According to BEEF-vdW, Ga2Zn2AuMg11 [P1] (two solute atoms far from each other) has a D(E) averaged from about 0.4 eV below to about 0.4 eV above E_F of 0.376 states/eV per atom.

According to v2-sregTM, Ni2ErP2 [I4/mmm] has a D(E) averaged from about 0.4 eV below to about 0.4 eV above E_F of 0.886 states/eV per atom, a degree of spin polarisation around E_F of -61.68 % and a maximum spin magnetic moment on a single atom of 2.777 μ_B.

According to PBEsol, Bi substituting for Pt (next to 6 Te) in Pt2Te3 [C2/m] (1 in 12) has a D(E) averaged from about 0.4 eV below to about 0.4 eV above E_F of 0.407 states/eV per atom.

According to LDA, Sr4Sn2Bi5 [P2/m] has a D(E) averaged from about 0.4 eV below to about 0.4 eV above E_F of 0.470 states/eV per atom.